Calculated properties

Calculations on a surface O atom (bonded to 2 Hf; level with the adsorbate-free surface's top heavy atom) beside reacted Cl2 (split into Cl (on Hf) and Cl (on O)) on bare (001) surface of monoclinic HfO<sub>2</sub> (coverage 0.95 per nm²) with r²SCAN ΔSCF on r²SCAN+rVV10 geometries (remark: its lab check passed, but had no case like this; the surface is metastable, as it has a lower form; other products may be lower) yield an O 1s binding energy (referenced to the vacuum level of the adsorbate-free surface, calibrated to one measured line) of 535.03 eV, an O 1s BE shift from the substrate signal of -1.01 eV, an initial-state contribution to the O 1s core-level shift relative to the substrate peak of -1.06 eV and an O 1s core-level shift from the substrate line (final-state part only) of 0.05 eV.
With HSE06 ΔSCF on r²SCAN+rVV10 geometries, we obtain for a surface O atom (bonded to Al, and to Si of the adsorbate; 0.1 Å below the adsorbate-free surface's top heavy atom) beside the adsorbed product of the step O-H* + SiH3(NiPr2) → O-SiH3* + HNiPr2 on amorphous Al<sub>2</sub>O<sub>3</sub> with 7.2 OH groups/nm² (coverage 0.90 per nm²) (remark: its lab check passed, but had no case like this; one small patch, and a learned potential made the glass; the surface is metastable, as it has a lower form; the product may have lower forms) an O 1s binding energy (referenced to the vacuum level of the adsorbate-free surface, calibrated to one measured line) of 535.89 eV and an O 1s BE shift from the substrate signal of -0.10 eV.
With r²SCAN ΔSCF on r²SCAN+rVV10 geometries, we obtain for a surface O atom (bonded to H and Zn, and to Al of the adsorbate; donating an H bond to O; 0.6 Å above the adsorbate-free surface's top heavy atom) beside reacted AlEt3 (split into C4H10Al (on O) and C2H5 (on Zn)) on hydroxyl-covered wurtzite-type ZnO(0001) bearing 5.6 bridge-bonded OH groups per square nanometer (coverage 0.92 per nm²) (remark: its lab check passed, but had no case like this; the slab has an unscreened polarization field; the slab's own field lowers the top's lines by roughly 0.2 eV against the substrate's; other products may be lower) an O 1s binding energy (referenced to the vacuum level of the adsorbate-free surface, calibrated to one measured line) of 534.60 eV, an O 1s BE shift from the substrate signal of 1.33 eV and an initial-state contribution to the O 1s core-level shift relative to the substrate peak of 0.01 eV.